wurtzite AlN (space group P63mc), at 4.5 GPa by PBEsol on HSE06 bands + spin-orbit coupling → electron mobility (directional average, 300 K) 715.3 cm²/Vs, electron mobility in the ab plane at 300 K 836.6 cm²/Vs, μe,∥c (300 K) 472.5 cm²/Vs, hole mobility at 300 K averaged over x, y and z 66.04 cm²/Vs, 300 K ab-plane hole mobility μh 26.92 cm²/Vs, μh along c at 300 K 144.3 cm²/Vs [observed: AlN (P63mc) at ambient pressure: electron mobility 426 cm²/(V s), electron mobility 425 cm²/(V s), hole mobility 14 cm²/(V s) (298 K); AlN (wurtzite, P63mc) at ambient pressure: hole mobility 14 cm²/(V s) (highest value)]
WGeTi (space group I4mm, #107) by PBEsol → elastic constant C13 123.1 GPa, elastic constant C33 375.8 GPa, elastic constant C44 99.64 GPa, direction-averaged Drude plasma frequency 3.345 eV, Drude ħω_p (ab-plane component) 3.058 eV, bare c-axis plasma frequency ωp,c 3.855 eV
zinc blende CdSe (space group F-43m, #216), (001) in-plane biaxial strain of +1% by PBEsol → calculated band-gap energy 0.4 eV [observed: unstrained CdSe (zincblende, F-43m): band gap 1.7 eV (300 K)]
half-Heusler LiZnAs by AM05 → average volume per atom 17 Å^3/atom
RhCuAl intermetallic (space group F-43m, #216) by LDA → elastic constant C44 6.87 GPa, Hill-averaged Poisson ratio 0.478, polycrystalline longitudinal elastic wave velocity vl 4.831 km/s, transverse wave speed cT in a polycrystalline solid 0.995 km/s, Debye temperature derived from elastic moduli 139.1 K
ZB InP, (111) in-plane biaxial strain of +1.5% by GW (G0W0@PBE) → calculated band-gap energy 0.9 eV [observed: unstrained InP (F-43m): band gap 1.35 eV (300 K)]
rutile ZnF2 by PBE0@PBE → calculated band-gap energy 6.9 eV [observed: band gap 7.0 eV]
zinc blende AlSb, (001)-plane biaxial strain: +1.5%, cell clamped out of plane by PBE+D3 → calculated band-gap energy 1.2 eV [observed: unstrained AlSb (F-43m): band gap 1.62 eV (300 K)]
strontium silicide SrSi2 (space group P6/mmm, #191), lattice parameters set to SrGa2 values by PBEsol → bulk resistivity × MFP, basal plane 9.053 10⁻¹⁶ Ω m², out-of-plane (c-axis) ρλ product 32.25 10⁻¹⁶ Ω m²
cubic Mg2Si by GW (G0W0@PBE) → calculated band-gap energy 0.6 eV [observed: band gap 0.77 eV (cubic)]
indium gallium aluminum phosphide InGaAlP3 (space group P3m1, #156) by GFN1-xTB (tight binding) → elastic constant C44 29.62 GPa, Hill-averaged Poisson ratio 0.294, Vickers hardness predicted by an empirical model 5.100 GPa, polycrystalline longitudinal elastic wave velocity vl 5.644 km/s, transverse wave speed cT in a polycrystalline solid 3.050 km/s, Debye temperature derived from elastic moduli 355.3 K
tin nitride SnN3 (space group R-3m, #166) by r2SCAN → average volume per atom 11 Å^3/atom